* MnPtTiO6 (P-31c): r2SCAN+U avg. spin mag. moment per Mn (own + induced) 3 μB
* intermetallic MgNb2Co3Bi3 (Cc): r2SCAN C11 215 GPa, C12 80.5 GPa, C13 89.1 GPa, C22 212 GPa, C23 92.5 GPa, C33 204 GPa
* TiRh8Sn2 (Immm): r2SCAN imaginary dielectric function ε2 (interband only) at 3 eV 20, imaginary dielectric function ε2 (interband only) at 5 eV 6.8
* C13H11Br2NO (P-1): r2SCAN+rVV10 electric field gradient Vzz at O -14.0 ×10²¹ V/m², EFG asymmetry parameter η at the O site 0.81, unsigned quadrupole coupling constant (QCC) of O 8.66 MHz, O NQR frequency ν_NQR (highest line) 2.37 MHz, electric field gradient Vzz at N -2.14 ×10²¹ V/m², EFG asymmetry parameter η at the N site 0.35